Formula; Symmetry; Case; Theory; Result
Ge₃Si₃C₂; P3m1; Sn(Ge) (next to 1 Ge and 3 Si), 1/12 substitution; DFT (PBE); near-Fermi-level density of states (DOS, window half-width ≈ 0.4 eV) 0.181 states/eV per atom
NbTa₃C₄; Pm3̄m; -; PET-OMAD-S (machine-learned potential); E_form -0.68 eV/atom
Ba2IrO4; I4/mmm; -; DFT (LDA); near-Fermi-level density of states (DOS, window half-width ≈ 0.4 eV) 0.424 states/eV per atom
GaAl2P3; P3m1; (11-20) surface, 3.9 Å film; DFT (PBEsol); ionization potential 5.88 eV
ZnSiO3; C2/m; -; HSE03; "theoretical width of the largest electronic gap close to E_F 4.283 eV; theoretical energy separation between the highest filled and lowest empty states 4.283 eV"
Al₅Cu; Cmmm; -; DFT (PBEsol); "a 3.949 Å; b-axis lattice constant 11.77 Å; c 3.944 Å"
CdMnPI; P3m1; -; DFT (PBE); theoretical band-gap energy 0.00 eV
BP; P63/mmc; sheet, 5 layers; rev-vdW-DF2; conduction band minimum below the vacuum level 5.30 eV